- a Si vacancy with added 2 H near the interface of Si4O5N2 on Si(001), 3.4 Å into the Si from interface 1: HSE06 (remark: one site in one model; one charge is only metastable; this method missed its lab check) Fermi energy relative to the Si VBM at which charge states +2 and +1 are equally stable -0.22 eV, Fermi energy relative to the Si VBM at which charge states +1 and 0 are equally stable -0.13 eV, Fermi energy relative to the Si VBM at which charge states -1 and -2 are equally stable 1.33 eV
- near-interface B_Si–H complex in SiO2/Si(001) model 2, distance from interface 1 into the Si: 8.0 Å: HISS (remark: one site in one model; one charge is only metastable; the same calculation in HSE06 missed its lab check) Fermi energy relative to the Si VBM at which charge states 0 and -1 are equally stable 1.68 eV